compound  theory  remark  activation barrier from the adsorbed reactant [eV]
SiBr2N(CH3)2* → N(CH3)2* + SiBr2* step on the Si-terminated ZrSi2(021) slab (bulk axes ordered c < a < b)  rev-vdW-DF2  this method missed its lab check  0.48